α-cristobalite SiO2(101) with 4.9 single silanols per nm², reaction O-H* + Co(acac)3 → O-Co(acac)2* + Hacac (first ligand exchange), 1.63 nm² cell by r2SCAN+rVV10 (remark: a structure isn't fully relaxed; its electronic state is in doubt; the saddle may be that of another motion) => zero-point vibrational contribution to the activation energy out of the adsorbed precursor state -0.03 eV, ZPE correction to the apparent activation barrier, measured from the separated reactants -0.04 eV